Computed values

Task: estimate the DFT-LDA result for Al2CaIr (Cmcm).
Answer: repulsive spin-fluctuation interaction strength μs 0.09